DFT results

[r2SCAN] ordered Mg₀.₈Zn₀.₂Se (P3m1): electronic permittivity by r2SCAN = 4.63
[r2SCAN] MgTa₂N₄ (Cmcm): electronic permittivity by r2SCAN = 10.24
[r2SCAN] InAsS4 (I-4): electronic permittivity by r2SCAN = 5.30
[r2SCAN] AgCd2InS4 (Pmn21): electronic permittivity by r2SCAN = 5.85
[r2SCAN] Zr₂ON₂ (C2/m): electronic permittivity by r2SCAN = 7.59
[r2SCAN] TiV₂O₇ (Pa3̄): electronic permittivity by r2SCAN = 4.86
[r2SCAN] calcium stannate (CaSnO₃) (R3̄): electronic permittivity by r2SCAN = 3.58
[r2SCAN] In2Ti2O7 (Fd-3m): electronic permittivity by r2SCAN = 6.13
[r2SCAN] KGaTe2 (I-42d): electronic permittivity by r2SCAN = 6.13
[r2SCAN] Hg₂SnSe₄ (I4̄): electronic permittivity by r2SCAN = 9.52
[r2SCAN] GaAl₂P₃ (Cc): electronic permittivity by r2SCAN = 7.96
[r2SCAN] Ba₃(PSe₄)(PO₄) (P1̄): electronic permittivity by r2SCAN = 4.50
[r2SCAN] LiSiBO4 (I-4): electronic permittivity by r2SCAN = 2.62
[r2SCAN] Y₂P₄O₁₃ (C222₁): electronic permittivity by r2SCAN = 2.64
[r2SCAN] Al₅Sb₃Te₃ (Pmm2): electronic permittivity by r2SCAN = 8.43
[r2SCAN] ZnSbO₃ (R3): electronic permittivity by r2SCAN = 5.29